Simulation summary

| Crystal | Theory | Remark | Effective work function of the metal on the dielectric [eV] |
|---|---|---|---|
| crystalline Mo$_{3}$WN$_{4}$ deposited on a-HfO$_{2}$ | r2SCAN | a learned potential made the glass; this method failed its lab check | 4.451 |
| Nb3Tl on amorphous ZrO2 | r2SCAN | a learned potential made the glass; this method failed a lab check: effective work function on HfO₂ | 3.999 |
| crystalline Re$_{3}$Ru deposited on a-HfO$_{2}$ | r2SCAN | a learned potential made the glass; this method failed its lab check | 4.260 |
| crystalline Os deposited on a-HfSiO$_{4}$, interfacial oxygen 4.5 nm⁻² | r2SCAN | a learned potential made the glass; this method failed its lab check | 5.401 |